cubic Pt7Al (Fm-3m), +1% axial strain in the [111] direction | DFT (PBEsol) (remark: doubtful: the average over energy may be far from the value at the Fermi level itself, and can even change the other way) | density of states within about 0.2 eV of the Fermi energy: 1.071 states/eV per atom
tetragonal MoCo4Cu (I422) | DFT (PBEsol) (remark: doubtful: two programs disagree under PBEsol) | refractive index at a wavelength of 589 nm: 4.091 | optical constant k at λ = 589 nm: 4.229 | optical constant k at λ = 193 nm: 2.303
monoclinic Pb3Te2Br2 (C2/m) | MACE-MPA-0 (machine-learned potential) | ΔEf: -0.70 eV per atom
triclinic Y4Bi2Se9 (P-1) | evGW0@PBEsol | calculated band gap: 2.55 eV